{"compound": "Ta3Mo", "space_group": "P21/m, No. 11", "system": "(010) face, 6.9 Å film", "method": "r2SCAN", "work function φ [eV]": 4.80}
{"compound": "ErRu2Si2", "space_group": "I4/mmm", "system": "(100) surface, 8.3 Å film", "method": "PBEsol", "work function φ [eV]": 4.39}
{"compound": "HfZrMo", "space_group": "I4mm, No. 107", "system": "(100) face, 5.0 Å film", "method": "r2SCAN", "work function φ [eV]": 3.43}
{"compound": "W2SnS4Se2", "system": "Cl substituting for Se (next to 1 Sn and 2 W) in a sheet, 25% Cl", "method": "SCAN", "remark": "doubtful", "work function φ [eV]": 5.21}